compound  space group  case  method  remark  result  lab value
GeHfSiZr  No. 6  -1% (001) biaxial strain  r²SCAN  -  lattice constant a 5.267 Å; lattice constant b 3.745 Å; lattice constant c 7.600 Å; density 8.739 g/cm³; mean distance to the nearest neighbour 2.597 Å; shortest distance from Zr to its first shell of neighbours 2.690 Å  -
RbK2Mn2F7  I4/mmm  +1% biaxial strain in the (001) plane  GGA-PBE  not the ground state  lattice constant a 4.321 Å; lattice constant c 21.74 Å; density 3.326 g/cm³; mean distance to the nearest neighbour 2.281 Å; shortest distance from K to its first shell of neighbours 2.610 Å; longest distance from K to its first shell of neighbours 3.063 Å  -
MgAlCH  P4/mmm  -1.5% uniaxial strain along [110]  GGA-PBEsol  -  lattice constant a 3.012 Å; lattice constant c 4.329 Å; density 2.719 g/cm³; mean distance to the nearest neighbour 2.105 Å; shortest distance from Al to its first shell of neighbours 2.105 Å; longest distance from Al to its first shell of neighbours 2.165 Å  -
GeSn  No. 8  -0.5% (001) biaxial strain  GGA-PBE  -  lattice constant a 6.143 Å; lattice constant b 5.588 Å; lattice constant c 11.13 Å; density 6.650 g/cm³; mean distance to the nearest neighbour 2.766 Å; shortest distance from Ge to its first shell of neighbours 2.688 Å  -
Nb₃P₄Ta  No. 5  [100] axis strained uniaxially by -0.5%  GGA-PBEsol  -  lattice constant a 4.670 Å; lattice constant b 11.31 Å; lattice constant c 4.692 Å; density 7.817 g/cm³; mean distance to the nearest neighbour 2.513 Å; shortest distance from Ta to its first shell of neighbours 2.513 Å  -
SeTe₃TiW  No. 156  -  rev-vdW-DF2  -  lattice constant a 3.569 Å; lattice constant c 13.67 Å; density 7.640 g/cm³; mean distance to the nearest neighbour 2.687 Å; shortest distance from Te to its first shell of neighbours 2.741 Å; longest distance from Te to its first shell of neighbours 2.806 Å  -
Ga₃In₅  No. 47  -  GGA-PBEsol  -  lattice constant a 3.286 Å; lattice constant b 4.187 Å; lattice constant c 13.20 Å; density 7.164 g/cm³; mean distance to the nearest neighbour 3.113 Å  -
Fe₃GeSiY₂  No. 51  -  GGA-PBE  -  lattice constant a 8.755 Å; lattice constant b 3.939 Å; lattice constant c 7.106 Å  -
Al₅CuMoW  No. 123  -1.6% (001) biaxial strain  GGA-PBE  -  lattice constant a 3.714 Å; lattice constant c 8.344 Å; density 6.899 g/cm³; mean distance to the nearest neighbour 2.626 Å; shortest distance from W to its first shell of neighbours 2.626 Å; longest distance from W to its first shell of neighbours 2.725 Å  -
HfTi2NbSi8  Amm2  +3% biaxial strain in the (001) plane  GGA-PBEsol  -  lattice constant a 7.396 Å; lattice constant b 3.655 Å; lattice constant c 13.42 Å; density 5.419 g/cm³; mean distance to the nearest neighbour 2.565 Å; shortest distance from Hf to its first shell of neighbours 2.705 Å  -
SrTiO3  P4mm  -  LDA  -  lattice constant a 3.862 Å; lattice constant c 3.862 Å; density 5.290 g/cm³; mean distance to the nearest neighbour 2.084 Å; shortest distance from Ti to another atom 1.918 Å  SrTiO3 (tausonite, cubic perovskite, Pm-3m): density 5.12 g/cm³
chalcopyrite copper indium sulfide  No. 122  [110] axis strained uniaxially by +0.75%  GGA-PBEsol  -  lattice constant a 5.509 Å; lattice constant c 11.00 Å; density 4.825 g/cm³; mean distance to the nearest neighbour 2.339 Å; shortest distance from In to its first shell of neighbours 2.485 Å; longest distance from In to its first shell of neighbours 2.487 Å  unstrained CuInS2 (chalcopyrite, I-42d): a = 5.528, c = 11.08 Å (298 K), density 4.75 g/cm³
Cd2PI  R3m  +0.75% biaxial strain in the (0001) plane  GGA-PBEsol  -  lattice constant a 4.373 Å; lattice constant c 22.50 Å; density 5.116 g/cm³; mean distance to the nearest neighbour 2.591 Å; shortest distance from P to its first shell of neighbours 2.437 Å; longest distance from P to its first shell of neighbours 2.527 Å  -
Cu2PbGeO4  P-3m1  at 4 GPa  LDA  -  lattice constant a 3.259 Å; lattice constant c 11.63 Å; density 7.305 g/cm³; mean distance to the nearest neighbour 1.869 Å; mean distance from the Cu site to its 2 nearest neighbours 1.762 Å  -
NiZnZrO4  C2  -  PBE+U  -  lattice constant a 8.802 Å; lattice constant b 9.053 Å; lattice constant c 8.562 Å; β of the conventional cell 90.10 °  -
tantalum disulfide  -  2D sheet  GGA-PBEsol  -  lattice constant a 3.296 Å; mean distance to the nearest neighbour 2.459 Å; height between the outermost atoms 3.113 Å; shortest distance from Ta to its first shell of neighbours 2.459 Å; longest distance from Ta to its first shell of neighbours 2.459 Å  -